- Al2O2(CN2) (Cmc21, orthorhombic): HSE06 calculated minimum direct band gap 5.12 eV
- Ba2Pd3PtTl2In2 (Pm, monoclinic), (100) face: r2SCAN surface energy per unit area 0.66 J/m²
- V11S16 (P-1, triclinic): r2SCAN maximum local magnetic moment 1.84 Bohr magnetons, μ_0M_s 0.23 T, abs(P(EF)) 63 %, magnetic energy difference ΔE = E_other − EFM (lowest-energy other order) -51 meV per magnetic atom
- TiW2MnFe5Al3 (I-4m2): r2SCAN compression modulus 245 GPa
- Na3LiMo6Se8 (P-1), neutral Se vacancy: r2SCAN vacancy-induced change in total magnetic moment 0.00 Bohr magnetons
- Co3Ge4 (C2/m): r2SCAN magnetization M 0.00 μB per atom
- CaHfN2 (P4/nmm): HSE06 calculated bandgap 2.85 eV
- CaAlCrO4 (Pnma, orthorhombic): r2SCAN V/N 9.8 A^3/atom